Simulation summary

r2SCAN meta-GGA predicts that Er2Rh3Si (R-3m) has a bulk modulus B of 161 GPa.
r2SCAN meta-GGA predicts that CdSc₂O₂ (No. 139) has a bulk modulus B of 93 GPa.
r2SCAN meta-GGA gives Ti4AsN3 (P63/mmc) a bulk modulus B of 237 GPa.
r2SCAN meta-GGA gives LuTaC₂ (No. 166) a bulk modulus B of 231 GPa.
r2SCAN meta-GGA gives CsW(PO₄)₂ (No. 12) a bulk modulus B of 36 GPa.
r2SCAN meta-GGA predicts that CrV2Te4 (Cm) has a bulk modulus B of 56 GPa.
r2SCAN meta-GGA predicts that CuMg₂AlTe₄ (No. 121) has a bulk modulus B of 45 GPa.
r2SCAN meta-GGA predicts that SrGaSbO5 (P-1) has a bulk modulus B of 102 GPa.